Relaxed structures from a DFT study of an adlayer of NH3 on Al-terminated NiAl(100)

They can include metastable forms and reference structures, such as a clean host or a free molecule. Learned potentials proposed many of the starting structures, and made any amorphous part.

A slab (Al48H18N6Ni36), relaxed in rev-vdW-DF2 with the first 48 atoms held:
108
Lattice="10.3862 0 0 -3.9947 9.5872 0 0 0 25" pbc="T T F"
Al 1.997 0.4 6
Al 5.992 1.198 6
Al -0.399 1.997 6
Al 3.595 2.796 6
Al 7.59 3.595 6
Al 1.198 4.394 6
Al 5.193 5.193 6
Al -1.198 5.992 6
Al 2.796 6.791 6
Al 6.791 7.59 6
Al 0.399 8.389 6
Al 4.394 9.188 6
Ni 0 0 7.44
Ni 3.995 0.799 7.44
Ni 7.989 1.598 7.44
Ni 1.598 2.397 7.44
Ni 5.593 3.196 7.44
Ni -0.799 3.995 7.44
Ni 3.196 4.794 7.44
Ni 7.19 5.593 7.44
Ni 0.799 6.392 7.44
Ni 4.794 7.19 7.44
Ni -1.598 7.989 7.44
Ni 2.397 8.788 7.44
Al 1.997 0.4 8.881
Al 5.992 1.198 8.881
Al -0.399 1.997 8.881
Al 3.595 2.796 8.881
Al 7.59 3.595 8.881
Al 1.198 4.394 8.881
Al 5.193 5.193 8.881
Al -1.198 5.992 8.881
Al 2.796 6.791 8.881
Al 6.791 7.59 8.881
Al 0.399 8.389 8.881
Al 4.394 9.188 8.881
Ni 0 0 10.321
Ni 3.995 0.799 10.321
Ni 7.989 1.598 10.321
Ni 1.598 2.397 10.321
Ni 5.593 3.196 10.321
Ni -0.799 3.995 10.321
Ni 3.196 4.794 10.321
Ni 7.19 5.593 10.321
Ni 0.799 6.392 10.321
Ni 4.794 7.19 10.321
Ni -1.598 7.989 10.321
Ni 2.397 8.788 10.321
Al 1.986 0.383 11.735
Al 3.606 2.813 11.735
Al 7.579 3.579 11.734
Al -1.187 6.009 11.735
Al 2.785 6.774 11.735
Al 4.405 9.204 11.734
Al 5.99 1.195 11.764
Al -0.397 2.001 11.764
Al 1.196 4.391 11.764
Al 5.196 5.197 11.764
Al 6.789 7.586 11.764
Al 0.402 8.392 11.764
Ni 0 0 13.249
Ni 3.948 0.831 13.185
Ni 7.989 1.598 13.249
Ni 1.645 2.365 13.185
Ni 5.593 3.196 13.249
Ni -0.846 4.027 13.185
Ni 7.238 5.562 13.185
Ni 4.746 7.221 13.185
Ni 2.444 8.757 13.185
Ni 3.196 4.794 13.251
Ni 0.799 6.392 13.252
Ni -1.598 7.989 13.251
Al 1.984 0.379 14.571
Al 5.95 1.135 14.589
Al -0.358 2.061 14.589
Al 3.608 2.816 14.57
Al 7.577 3.576 14.57
Al 1.156 4.329 14.591
Al 5.236 5.257 14.59
Al -1.185 6.012 14.571
Al 2.783 6.771 14.571
Al 6.748 7.526 14.59
Al 0.442 8.454 14.591
Al 4.407 9.207 14.57
N 1.926 0.308 16.627
N 3.667 2.887 16.627
N 7.531 3.501 16.626
N -1.134 6.093 16.626
N 2.735 6.689 16.626
N 4.453 9.283 16.627
H 9.007 0.542 16.839
H 6.97 2.656 16.839
H 4.235 3.728 16.836
H 2.174 5.843 16.834
H -0.573 6.939 16.834
H -2.637 9.054 16.837
H 2.86 0.166 17.048
H 1.44 1.123 17.038
H 4.153 2.072 17.038
H 2.733 3.029 17.048
H 8.469 3.364 17.04
H 7.042 4.312 17.043
H -0.645 5.284 17.045
H -2.071 6.232 17.043
H 3.672 6.551 17.041
H 2.245 7.497 17.046
H 4.941 8.473 17.044
H 3.514 9.42 17.04

A slab (Al48H18N6Ni36), relaxed in rev-vdW-DF2 with the first 48 atoms held:
108
Lattice="10.3862 0 0 -3.9947 9.5872 0 0 0 25" pbc="T T F"
Al 1.997 0.4 6
Al 5.992 1.198 6
Al -0.399 1.997 6
Al 3.595 2.796 6
Al 7.59 3.595 6
Al 1.198 4.394 6
Al 5.193 5.193 6
Al -1.198 5.992 6
Al 2.796 6.791 6
Al 6.791 7.59 6
Al 0.399 8.389 6
Al 4.394 9.188 6
Ni 0 0 7.44
Ni 3.995 0.799 7.44
Ni 7.989 1.598 7.44
Ni 1.598 2.397 7.44
Ni 5.593 3.196 7.44
Ni -0.799 3.995 7.44
Ni 3.196 4.794 7.44
Ni 7.19 5.593 7.44
Ni 0.799 6.392 7.44
Ni 4.794 7.19 7.44
Ni -1.598 7.989 7.44
Ni 2.397 8.788 7.44
Al 1.997 0.4 8.881
Al 5.992 1.198 8.881
Al -0.399 1.997 8.881
Al 3.595 2.796 8.881
Al 7.59 3.595 8.881
Al 1.198 4.394 8.881
Al 5.193 5.193 8.881
Al -1.198 5.992 8.881
Al 2.796 6.791 8.881
Al 6.791 7.59 8.881
Al 0.399 8.389 8.881
Al 4.394 9.188 8.881
Ni 0 0 10.321
Ni 3.995 0.799 10.321
Ni 7.989 1.598 10.321
Ni 1.598 2.397 10.321
Ni 5.593 3.196 10.321
Ni -0.799 3.995 10.321
Ni 3.196 4.794 10.321
Ni 7.19 5.593 10.321
Ni 0.799 6.392 10.321
Ni 4.794 7.19 10.321
Ni -1.598 7.989 10.321
Ni 2.397 8.788 10.321
Al 2.013 0.4 11.747
Al 5.993 1.179 11.745
Al -0.4 2.017 11.745
Al 3.58 2.796 11.747
Al 7.587 3.59 11.749
Al 5.198 5.175 11.743
Al -1.175 6.005 11.74
Al 2.773 6.777 11.74
Al 6.786 7.608 11.744
Al 4.397 9.194 11.748
Al 1.203 4.393 11.79
Al 0.395 8.39 11.79
Ni 7.233 5.621 13.117
Ni 4.751 7.162 13.117
Ni 0.03 0.048 13.189
Ni 7.99 1.598 13.217
Ni 5.563 3.148 13.189
Ni -0.825 4.024 13.241
Ni 2.422 8.76 13.24
Ni 4.004 0.813 13.274
Ni 1.59 2.382 13.274
Ni 3.23 4.793 13.256
Ni 0.798 6.391 13.26
Ni -1.632 7.99 13.255
Al 1.992 0.382 14.576
Al 6.034 1.169 14.575
Al -0.44 2.026 14.575
Al 3.601 2.813 14.575
Al 7.515 3.635 14.563
Al 5.292 5.217 14.571
Al -1.226 6.011 14.599
Al 2.823 6.773 14.598
Al 6.691 7.567 14.572
Al 4.468 9.148 14.561
Al 1.194 4.391 14.653
Al 0.404 8.392 14.652
N 1.911 0.175 16.639
N 6.181 1.121 16.631
N -0.589 2.071 16.631
N 3.686 3.025 16.638
N -1.272 5.95 16.633
N 2.868 6.833 16.632
H 7.053 0.593 16.814
H 8.924 2.599 16.813
H 4.465 3.68 16.842
H -2.862 9.107 16.848
H 2.791 3.508 16.873
H -0.579 5.245 16.943
H 2.184 7.546 16.943
H -1.189 9.279 16.871
H 5.403 0.572 17.046
H 0.187 2.62 17.048
H -2.21 5.702 16.985
H 2.554 5.922 17.008
H -0.971 6.864 17.011
H 3.808 7.067 16.986
H 9.698 1.138 17.063
H 6.279 2.054 17.066
H 1.817 1.001 17.245
H 3.782 2.199 17.246

A slab (Al48H18N6Ni36), relaxed in rev-vdW-DF2 with the first 48 atoms held:
108
Lattice="10.3862 0 0 -3.9947 9.5872 0 0 0 25" pbc="T T F"
Al 1.997 0.4 6
Al 5.992 1.198 6
Al -0.399 1.997 6
Al 3.595 2.796 6
Al 7.59 3.595 6
Al 1.198 4.394 6
Al 5.193 5.193 6
Al -1.198 5.992 6
Al 2.796 6.791 6
Al 6.791 7.59 6
Al 0.399 8.389 6
Al 4.394 9.188 6
Ni 0 0 7.44
Ni 3.995 0.799 7.44
Ni 7.989 1.598 7.44
Ni 1.598 2.397 7.44
Ni 5.593 3.196 7.44
Ni -0.799 3.995 7.44
Ni 3.196 4.794 7.44
Ni 7.19 5.593 7.44
Ni 0.799 6.392 7.44
Ni 4.794 7.19 7.44
Ni -1.598 7.989 7.44
Ni 2.397 8.788 7.44
Al 1.997 0.4 8.881
Al 5.992 1.198 8.881
Al -0.399 1.997 8.881
Al 3.595 2.796 8.881
Al 7.59 3.595 8.881
Al 1.198 4.394 8.881
Al 5.193 5.193 8.881
Al -1.198 5.992 8.881
Al 2.796 6.791 8.881
Al 6.791 7.59 8.881
Al 0.399 8.389 8.881
Al 4.394 9.188 8.881
Ni 0 0 10.321
Ni 3.995 0.799 10.321
Ni 7.989 1.598 10.321
Ni 1.598 2.397 10.321
Ni 5.593 3.196 10.321
Ni -0.799 3.995 10.321
Ni 3.196 4.794 10.321
Ni 7.19 5.593 10.321
Ni 0.799 6.392 10.321
Ni 4.794 7.19 10.321
Ni -1.598 7.989 10.321
Ni 2.397 8.788 10.321
Al 2.018 0.43 11.718
Al 7.594 3.59 11.741
Al 5.181 5.174 11.748
Al 2.79 6.792 11.741
Al 6.779 7.572 11.73
Al 5.982 1.191 11.751
Al -0.404 2.016 11.759
Al 3.603 2.807 11.791
Al 1.195 4.382 11.751
Al -1.205 5.995 11.764
Al 0.418 8.391 11.759
Al 4.399 9.183 11.763
Ni 0.056 0.007 13.112
Ni -1.614 8.044 13.113
Ni 7.957 1.586 13.206
Ni 7.165 5.558 13.211
Ni 0.801 6.357 13.206
Ni 4.772 7.152 13.21
Ni 3.993 0.809 13.253
Ni 1.609 2.4 13.252
Ni 5.627 3.17 13.28
Ni -0.815 4.031 13.257
Ni 3.16 4.815 13.28
Ni 2.435 8.787 13.257
Al 6.8 7.606 14.509
Al 1.996 0.399 14.578
Al 5.993 1.151 14.591
Al -0.419 1.932 14.565
Al 7.623 3.586 14.563
Al 1.154 4.376 14.591
Al 5.183 5.176 14.571
Al -1.245 6.113 14.638
Al 2.776 6.817 14.563
Al 0.347 8.345 14.566
Al 4.524 9.191 14.637
Al 3.612 2.822 14.678
N 1.878 0.224 16.602
N 5.89 1.042 16.643
N 7.834 3.513 16.641
N 1.096 4.242 16.643
N 5.417 5.529 16.602
N 2.63 6.982 16.64
H 5.319 0.192 16.813
H 8.499 2.722 16.788
H 0.532 3.387 16.816
H 6.423 5.571 16.823
H 5.081 6.479 16.82
H 1.645 7.29 16.792
H 0.888 0.262 16.896
H 8.324 4.382 16.922
H 3.245 7.769 16.919
H -1.699 8.913 16.897
H 2.395 1 17.046
H 5.353 1.841 17.03
H 2.041 4.055 17.029
H 6.8 0.918 17.117
H 0.632 5.034 17.117
H 4.94 4.822 17.192
H 7.019 3.379 17.256
H 2.825 6.178 17.253

A slab (Al48H21N7Ni36), relaxed in rev-vdW-DF2 with the first 48 atoms held:
112
Lattice="10.3862 0 0 -3.9947 9.5872 0 0 0 25" pbc="T T F"
Al 1.997 0.4 6
Al 5.992 1.198 6
Al -0.399 1.997 6
Al 3.595 2.796 6
Al 7.59 3.595 6
Al 1.198 4.394 6
Al 5.193 5.193 6
Al -1.198 5.992 6
Al 2.796 6.791 6
Al 6.791 7.59 6
Al 0.399 8.389 6
Al 4.394 9.188 6
Ni 0 0 7.44
Ni 3.995 0.799 7.44
Ni 7.989 1.598 7.44
Ni 1.598 2.397 7.44
Ni 5.593 3.196 7.44
Ni -0.799 3.995 7.44
Ni 3.196 4.794 7.44
Ni 7.19 5.593 7.44
Ni 0.799 6.392 7.44
Ni 4.794 7.19 7.44
Ni -1.598 7.989 7.44
Ni 2.397 8.788 7.44
Al 1.997 0.4 8.881
Al 5.992 1.198 8.881
Al -0.399 1.997 8.881
Al 3.595 2.796 8.881
Al 7.59 3.595 8.881
Al 1.198 4.394 8.881
Al 5.193 5.193 8.881
Al -1.198 5.992 8.881
Al 2.796 6.791 8.881
Al 6.791 7.59 8.881
Al 0.399 8.389 8.881
Al 4.394 9.188 8.881
Ni 0 0 10.321
Ni 3.995 0.799 10.321
Ni 7.989 1.598 10.321
Ni 1.598 2.397 10.321
Ni 5.593 3.196 10.321
Ni -0.799 3.995 10.321
Ni 3.196 4.794 10.321
Ni 7.19 5.593 10.321
Ni 0.799 6.392 10.321
Ni 4.794 7.19 10.321
Ni -1.598 7.989 10.321
Ni 2.397 8.788 10.321
Al 2 0.398 11.745
Al 5.989 1.218 11.728
Al 7.594 3.593 11.742
Al 1.199 4.368 11.734
Al 5.185 5.198 11.746
Al -1.218 5.987 11.728
Al 2.789 6.795 11.744
Al 0.406 8.384 11.739
Al 4.419 9.197 11.734
Al -0.399 1.996 11.778
Al 3.596 2.801 11.767
Al 6.787 7.587 11.768
Ni 0.763 6.328 13.149
Ni 2.442 8.845 13.149
Ni 0.033 0 13.238
Ni 4.005 0.794 13.199
Ni 7.98 1.596 13.249
Ni 1.609 2.369 13.236
Ni 5.6 3.223 13.246
Ni -0.801 4.004 13.249
Ni 3.176 4.811 13.216
Ni 7.168 5.574 13.245
Ni 4.769 7.201 13.215
Ni -1.591 7.984 13.201
Al 5.98 1.189 14.544
Al -1.195 6.007 14.544
Al 0.446 8.358 14.517
Al 2.045 0.373 14.608
Al -0.408 2.003 14.647
Al 3.617 2.791 14.613
Al 7.59 3.595 14.552
Al 1.214 4.374 14.565
Al 5.139 5.228 14.579
Al 2.703 6.853 14.554
Al 6.803 7.57 14.614
Al 4.419 9.181 14.565
N 1.876 0.456 16.641
N 5.76 0.956 16.611
N 7.588 3.598 16.628
N 1.373 4.332 16.615
N 4.976 5.341 16.633
N -1.064 6.299 16.611
N 4.515 9.05 16.615
H -0.302 7.006 16.718
H 1.41 9.566 16.718
H 1.046 1.062 16.822
H 2.25 3.79 16.776
H 4.121 5.912 16.781
H 5.352 8.448 16.777
H 4.977 1.598 16.861
H 8.435 3.038 16.882
H -1.96 6.769 16.862
H 8.716 0.383 17.046
H 0.603 3.787 17.045
H -2.321 9.11 17.039
H 2.692 0.886 17.103
H 6.761 3.16 17.054
H 4.804 4.419 17.076
H 7.671 4.532 17.05
H 1.489 5.259 17.054
H 5.763 5.856 17.071
H 3.702 8.587 17.051
H 6.528 1.091 17.284
H -0.889 5.537 17.282

A slab (Al48H21N7Ni36), relaxed in rev-vdW-DF2 with the first 48 atoms held:
112
Lattice="10.3862 0 0 -3.9947 9.5872 0 0 0 25" pbc="T T F"
Al 1.997 0.4 6
Al 5.992 1.198 6
Al -0.399 1.997 6
Al 3.595 2.796 6
Al 7.59 3.595 6
Al 1.198 4.394 6
Al 5.193 5.193 6
Al -1.198 5.992 6
Al 2.796 6.791 6
Al 6.791 7.59 6
Al 0.399 8.389 6
Al 4.394 9.188 6
Ni 0 0 7.44
Ni 3.995 0.799 7.44
Ni 7.989 1.598 7.44
Ni 1.598 2.397 7.44
Ni 5.593 3.196 7.44
Ni -0.799 3.995 7.44
Ni 3.196 4.794 7.44
Ni 7.19 5.593 7.44
Ni 0.799 6.392 7.44
Ni 4.794 7.19 7.44
Ni -1.598 7.989 7.44
Ni 2.397 8.788 7.44
Al 1.997 0.4 8.881
Al 5.992 1.198 8.881
Al -0.399 1.997 8.881
Al 3.595 2.796 8.881
Al 7.59 3.595 8.881
Al 1.198 4.394 8.881
Al 5.193 5.193 8.881
Al -1.198 5.992 8.881
Al 2.796 6.791 8.881
Al 6.791 7.59 8.881
Al 0.399 8.389 8.881
Al 4.394 9.188 8.881
Ni 0 0 10.321
Ni 3.995 0.799 10.321
Ni 7.989 1.598 10.321
Ni 1.598 2.397 10.321
Ni 5.593 3.196 10.321
Ni -0.799 3.995 10.321
Ni 3.196 4.794 10.321
Ni 7.19 5.593 10.321
Ni 0.799 6.392 10.321
Ni 4.794 7.19 10.321
Ni -1.598 7.989 10.321
Ni 2.397 8.788 10.321
Al 2 0.398 11.745
Al 5.989 1.218 11.728
Al 7.594 3.593 11.742
Al 1.199 4.368 11.734
Al 5.185 5.198 11.746
Al -1.218 5.987 11.728
Al 2.789 6.796 11.744
Al 0.406 8.384 11.739
Al 4.419 9.197 11.734
Al -0.398 1.997 11.778
Al 3.596 2.801 11.767
Al 6.787 7.587 11.767
Ni 0.763 6.328 13.149
Ni 2.441 8.845 13.149
Ni 0.033 0 13.237
Ni 4.004 0.794 13.2
Ni 7.98 1.596 13.248
Ni 1.61 2.368 13.236
Ni 5.601 3.223 13.245
Ni -0.801 4.004 13.248
Ni 3.176 4.812 13.215
Ni 7.168 5.574 13.245
Ni 4.769 7.201 13.215
Ni -1.591 7.983 13.201
Al 5.98 1.189 14.544
Al -1.195 6.007 14.544
Al 0.446 8.358 14.517
Al 2.044 0.371 14.608
Al -0.408 2.003 14.647
Al 3.617 2.791 14.613
Al 7.59 3.595 14.552
Al 1.214 4.374 14.565
Al 5.139 5.228 14.579
Al 2.703 6.853 14.554
Al 6.804 7.571 14.613
Al 4.419 9.181 14.565
N 1.883 0.466 16.641
N 5.761 0.956 16.611
N 7.586 3.598 16.627
N 1.374 4.332 16.615
N 4.975 5.34 16.633
N -1.062 6.297 16.611
N 4.517 9.051 16.615
H -0.298 7.002 16.719
H 1.409 9.567 16.718
H 1.037 1.051 16.82
H 2.25 3.79 16.775
H 4.12 5.91 16.78
H 5.354 8.45 16.776
H 4.979 1.6 16.86
H 8.431 3.036 16.883
H -1.957 6.77 16.863
H 8.718 0.385 17.045
H 0.603 3.789 17.046
H 2.69 0.931 17.085
H 6.757 3.162 17.051
H 4.804 4.418 17.074
H 7.67 4.532 17.05
H 1.49 5.26 17.053
H 5.761 5.856 17.071
H 3.704 8.588 17.053
H -2.281 9.123 17.059
H 6.53 1.09 17.282
H -0.888 5.534 17.28

A slab (Al48H21N7Ni36), relaxed in rev-vdW-DF2 with the first 48 atoms held:
112
Lattice="10.3862 0 0 -3.9947 9.5872 0 0 0 25" pbc="T T F"
Al 1.997 0.4 6
Al 5.992 1.198 6
Al -0.399 1.997 6
Al 3.595 2.796 6
Al 7.59 3.595 6
Al 1.198 4.394 6
Al 5.193 5.193 6
Al -1.198 5.992 6
Al 2.796 6.791 6
Al 6.791 7.59 6
Al 0.399 8.389 6
Al 4.394 9.188 6
Ni 0 0 7.44
Ni 3.995 0.799 7.44
Ni 7.989 1.598 7.44
Ni 1.598 2.397 7.44
Ni 5.593 3.196 7.44
Ni -0.799 3.995 7.44
Ni 3.196 4.794 7.44
Ni 7.19 5.593 7.44
Ni 0.799 6.392 7.44
Ni 4.794 7.19 7.44
Ni -1.598 7.989 7.44
Ni 2.397 8.788 7.44
Al 1.997 0.4 8.881
Al 5.992 1.198 8.881
Al -0.399 1.997 8.881
Al 3.595 2.796 8.881
Al 7.59 3.595 8.881
Al 1.198 4.394 8.881
Al 5.193 5.193 8.881
Al -1.198 5.992 8.881
Al 2.796 6.791 8.881
Al 6.791 7.59 8.881
Al 0.399 8.389 8.881
Al 4.394 9.188 8.881
Ni 0 0 10.321
Ni 3.995 0.799 10.321
Ni 7.989 1.598 10.321
Ni 1.598 2.397 10.321
Ni 5.593 3.196 10.321
Ni -0.799 3.995 10.321
Ni 3.196 4.794 10.321
Ni 7.19 5.593 10.321
Ni 0.799 6.392 10.321
Ni 4.794 7.19 10.321
Ni -1.598 7.989 10.321
Ni 2.397 8.788 10.321
Al 5.981 1.184 11.734
Al 7.607 3.584 11.724
Al 1.19 4.378 11.735
Al 5.194 5.195 11.726
Al -1.185 6.004 11.73
Al 2.779 6.802 11.724
Al 4.401 9.204 11.731
Al 1.997 0.399 11.755
Al -0.395 1.996 11.779
Al 3.595 2.797 11.768
Al 6.79 7.59 11.762
Al 0.397 8.392 11.779
Ni 3.975 0.814 13.247
Ni 7.957 1.593 13.237
Ni 5.636 3.178 13.17
Ni -0.803 4.021 13.237
Ni 3.162 4.828 13.172
Ni 7.233 5.564 13.167
Ni 0.806 6.36 13.239
Ni 4.749 7.219 13.168
Ni -1.611 7.986 13.234
Ni 2.423 8.796 13.239
Ni -3.989 9.576 13.237
Ni 1.618 2.379 13.251
Al 5.201 5.205 14.47
Al 1.988 0.371 14.614
Al 5.967 1.19 14.556
Al -0.429 2.014 14.626
Al 3.655 2.886 14.629
Al 7.594 3.593 14.552
Al 1.2 4.366 14.556
Al -1.196 6.011 14.554
Al 2.791 6.795 14.554
Al 6.742 7.517 14.613
Al 0.423 8.371 14.623
Al 4.413 9.198 14.555
N 2.036 0.52 16.649
N 5.762 1.099 16.63
N 7.247 3.822 16.582
N 1.193 4.148 16.631
N -1.216 6.258 16.627
N 3.145 6.556 16.584
N 4.64 9.273 16.628
H 5.375 0.141 16.796
H 8.998 0.653 16.793
H 0.453 3.428 16.798
H 6.304 3.474 16.813
H 7.199 4.826 16.811
H 3.189 5.55 16.808
H -2.124 6.725 16.837
H 4.092 6.897 16.808
H -0.468 6.972 16.79
H 5.424 8.621 16.843
H 2.655 1.332 16.855
H 4.999 1.772 16.858
H 2.105 3.698 16.862
H 1.097 0.74 17.021
H -1.568 9.274 17.111
H 7.963 3.348 17.164
H 2.436 7.03 17.174
H 6.55 1.259 17.274
H 1.043 4.941 17.27
H -1.085 5.477 17.286
H 3.866 9.087 17.282

A slab (Al48H21N7Ni36), relaxed in rev-vdW-DF2 with the first 48 atoms held:
112
Lattice="10.3862 0 0 -3.9947 9.5872 0 0 0 25" pbc="T T F"
Al 1.997 0.4 6
Al 5.992 1.198 6
Al -0.399 1.997 6
Al 3.595 2.796 6
Al 7.59 3.595 6
Al 1.198 4.394 6
Al 5.193 5.193 6
Al -1.198 5.992 6
Al 2.796 6.791 6
Al 6.791 7.59 6
Al 0.399 8.389 6
Al 4.394 9.188 6
Ni 0 0 7.44
Ni 3.995 0.799 7.44
Ni 7.989 1.598 7.44
Ni 1.598 2.397 7.44
Ni 5.593 3.196 7.44
Ni -0.799 3.995 7.44
Ni 3.196 4.794 7.44
Ni 7.19 5.593 7.44
Ni 0.799 6.392 7.44
Ni 4.794 7.19 7.44
Ni -1.598 7.989 7.44
Ni 2.397 8.788 7.44
Al 1.997 0.4 8.881
Al 5.992 1.198 8.881
Al -0.399 1.997 8.881
Al 3.595 2.796 8.881
Al 7.59 3.595 8.881
Al 1.198 4.394 8.881
Al 5.193 5.193 8.881
Al -1.198 5.992 8.881
Al 2.796 6.791 8.881
Al 6.791 7.59 8.881
Al 0.399 8.389 8.881
Al 4.394 9.188 8.881
Ni 0 0 10.321
Ni 3.995 0.799 10.321
Ni 7.989 1.598 10.321
Ni 1.598 2.397 10.321
Ni 5.593 3.196 10.321
Ni -0.799 3.995 10.321
Ni 3.196 4.794 10.321
Ni 7.19 5.593 10.321
Ni 0.799 6.392 10.321
Ni 4.794 7.19 10.321
Ni -1.598 7.989 10.321
Ni 2.397 8.788 10.321
Al 1.986 0.388 11.74
Al 3.593 2.807 11.737
Al 7.583 3.58 11.74
Al -1.188 5.994 11.737
Al 2.788 6.778 11.717
Al 4.409 9.21 11.726
Al 5.992 1.203 11.761
Al -0.399 1.998 11.751
Al 1.189 4.38 11.768
Al 5.199 5.198 11.752
Al 6.795 7.591 11.761
Al 0.402 8.396 11.752
Ni 3.959 0.831 13.183
Ni 1.61 2.357 13.249
Ni 5.581 3.209 13.236
Ni -0.84 3.99 13.249
Ni 3.197 4.797 13.205
Ni 7.234 5.572 13.183
Ni 0.802 6.394 13.205
Ni 4.752 7.23 13.158
Ni -1.581 7.984 13.235
Ni 2.449 8.765 13.158
Ni 7.983 1.599 13.28
Ni -3.991 9.582 13.28
Al 2.78 6.767 14.546
Al 2.017 0.362 14.569
Al 5.951 1.148 14.593
Al -0.394 2.005 14.557
Al 3.602 2.827 14.567
Al 7.548 3.599 14.569
Al 1.184 4.372 14.599
Al 5.203 5.285 14.568
Al -1.173 6.011 14.567
Al 6.761 7.533 14.592
Al 0.481 8.433 14.567
Al 4.39 9.181 14.555
N 2.236 0.145 16.647
N -0.293 2.16 16.64
N 3.706 2.936 16.622
N 7.264 3.717 16.647
N -1.112 6.149 16.622
N 2.653 6.577 16.598
N 4.307 9.05 16.61
H 0.289 3.039 16.742
H 6.539 4.471 16.729
H 2.075 5.711 16.698
H -0.784 9.355 16.73
H 4.272 3.792 16.788
H -0.54 7.001 16.788
H 6.814 2.826 16.927
H 4.75 8.162 16.908
H -2.408 8.974 16.926
H 3.32 9.12 16.914
H 2.776 3.111 17.047
H -0.593 5.359 17.048
H 8.807 0.212 17.092
H 0.196 1.404 17.14
H 4.197 2.139 17.062
H 9.205 2.315 17.137
H -2.037 6.295 17.061
H 3.56 6.391 17.059
H 2.135 7.343 17.06
H 2.147 0.919 17.323
H 8.011 3.934 17.323

A slab (Al48H24N8Ni36), relaxed in rev-vdW-DF2 with the first 48 atoms held:
116
Lattice="10.3862 0 0 -3.9947 9.5872 0 0 0 25" pbc="T T F"
Al 1.997 0.4 6
Al 5.992 1.198 6
Al -0.399 1.997 6
Al 3.595 2.796 6
Al 7.59 3.595 6
Al 1.198 4.394 6
Al 5.193 5.193 6
Al -1.198 5.992 6
Al 2.796 6.791 6
Al 6.791 7.59 6
Al 0.399 8.389 6
Al 4.394 9.188 6
Ni 0 0 7.44
Ni 3.995 0.799 7.44
Ni 7.989 1.598 7.44
Ni 1.598 2.397 7.44
Ni 5.593 3.196 7.44
Ni -0.799 3.995 7.44
Ni 3.196 4.794 7.44
Ni 7.19 5.593 7.44
Ni 0.799 6.392 7.44
Ni 4.794 7.19 7.44
Ni -1.598 7.989 7.44
Ni 2.397 8.788 7.44
Al 1.997 0.4 8.881
Al 5.992 1.198 8.881
Al -0.399 1.997 8.881
Al 3.595 2.796 8.881
Al 7.59 3.595 8.881
Al 1.198 4.394 8.881
Al 5.193 5.193 8.881
Al -1.198 5.992 8.881
Al 2.796 6.791 8.881
Al 6.791 7.59 8.881
Al 0.399 8.389 8.881
Al 4.394 9.188 8.881
Ni 0 0 10.321
Ni 3.995 0.799 10.321
Ni 7.989 1.598 10.321
Ni 1.598 2.397 10.321
Ni 5.593 3.196 10.321
Ni -0.799 3.995 10.321
Ni 3.196 4.794 10.321
Ni 7.19 5.593 10.321
Ni 0.799 6.392 10.321
Ni 4.794 7.19 10.321
Ni -1.598 7.989 10.321
Ni 2.397 8.788 10.321
Al 1.996 0.399 11.731
Al 5.983 1.2 11.738
Al 7.597 3.59 11.732
Al 1.203 4.388 11.736
Al 5.195 5.195 11.741
Al -1.197 5.995 11.733
Al 2.789 6.795 11.732
Al 4.394 9.189 11.731
Al -0.403 2.001 11.757
Al 3.603 2.806 11.76
Al 6.785 7.579 11.752
Al 0.403 8.388 11.757
Ni 3.972 0.806 13.198
Ni 7.968 1.586 13.225
Ni 1.615 2.39 13.191
Ni 5.618 3.21 13.234
Ni -0.793 4.014 13.229
Ni 3.202 4.821 13.234
Ni 7.207 5.567 13.225
Ni 0.798 6.368 13.224
Ni 4.767 7.194 13.225
Ni -1.605 7.99 13.183
Ni 2.412 8.799 13.227
Ni 6.386 9.575 13.177
Al 7.614 3.578 14.539
Al 2.775 6.805 14.54
Al 1.967 0.389 14.576
Al 5.967 1.192 14.553
Al -0.379 1.98 14.577
Al 3.607 2.812 14.604
Al 1.204 4.371 14.555
Al 5.21 5.217 14.558
Al -1.198 6.011 14.555
Al 6.789 7.584 14.578
Al 0.381 8.396 14.58
Al 4.409 9.194 14.555
N 2.121 0.447 16.61
N 5.683 1.061 16.618
N 7.785 3.44 16.616
N 1.197 4.043 16.62
N 5.173 5.162 16.622
N -1.233 6.359 16.622
N 2.564 6.924 16.616
N 4.763 9.294 16.622
H 5.175 0.138 16.687
H 9.277 0.628 16.668
H 8.622 2.796 16.676
H 0.559 3.206 16.685
H -0.564 7.18 16.672
H 1.648 7.46 16.657
H -2.181 6.744 16.829
H 5.467 8.549 16.822
H 2.535 1.371 16.852
H 4.981 1.798 16.854
H 2.156 3.698 16.853
H 4.641 4.302 16.898
H -1.187 9.309 16.894
H 6.111 5.153 17.038
H 4.719 5.989 17.026
H 1.236 0.323 17.119
H 7.005 3.011 17.13
H 8.04 4.299 17.12
H 2.448 6.045 17.137
H 3.255 7.488 17.129
H 6.432 1.061 17.326
H 0.894 4.722 17.336
H -0.967 5.699 17.37
H 4.057 9.302 17.377
